formula; symmetry; system; theory; remark; result
Pt2Si; I4/mmm; Pt–Si vacancy pair; DFT (PBEsol); the same calculation in r2SCAN missed its lab check on diffusion in compounds; E_f,eff (300 °C, stoichiometric composition) 2.60 eV
Si surface vacancy on CsCl-structured RuSi(111) with Si termination; -; unreconstructed, termination with the lowest surface energy; RPBE; "not checked against measurements; this ideal face wouldn't be stable in equilibrium"; ΔEf^eff vs. stoichiometric bulk at 300 °C 1.42 eV